First-principles data

1. cubic NbTa3 (Fm-3m, no. 225), (110) surface plane: r2SCAN meta-GGA (remark: on (110), next to Ta) barrier to splitting adsorbed H2O in r2SCAN 0.15 eV, transition-state energy for splitting H2O in r2SCAN -0.553 eV
2. tetragonal ThGeTe (I4/mmm, no. 139): r²SCAN+rVV10 energy of formation -1.1 eV per atom